Simulation summary

1. Bi2CuAgO4 [P-6m2]: PBEsol mean electron mass 0.40 electron masses
2. AgScTeS [I212121]: r2SCAN mean electron mass 0.74 electron masses
3. Tl2TaSCl5 [I4mm]: r2SCAN mean electron mass 1.44 electron masses
4. CS2 [P42/mnm], pressurized to 1.5 GPa: TASK (remark: doubtful) mean electron mass 1.30 electron masses
5. C2H2N6O4 [P21/c]: r²SCAN+D3(BJ) (remark: doubtful) mean electron mass 8.78 electron masses
6. Ca4As2BrI [R-3m]: MGGAC mean electron mass 0.46 electron masses
7. RaMgSbH [P3m1], at the lattice parameters of RaMgAsH: PBEsol mean electron mass 0.26 electron masses
8. GaY3N4 [C2/m]: r2SCAN mean electron mass 0.33 electron masses